Computed values

With HSE06+D3(BJ)//r2SCAN+rVV10, we obtain for Ru6 adsorbed on NH2-terminated α-cristobalite SiO2(101) with 4.9 groups per nm² (lowest-energy structure found, unreacted with the surface) (remark: the same calculation in r2SCAN+rVV10 missed its lab check; may include a change of the surface itself; rests on an intact structure that is metastable against reacting with the surface; the surface is metastable, as it has a lower form) an energy required to break up into separate 4- and 2-atom clusters on the surface of 3.52 eV.
Calculations on Zn cluster with 6 atoms on Ir(111) (lowest-energy structure found, unreacted with the surface) with DFT-PBEsol (remark: the same calculation in r2SCAN+rVV10 missed its lab check; a larger cell may hold a lower, longer shape) yield an energy required to break up into separate 4- and 2-atom clusters on the surface of 0.68 eV.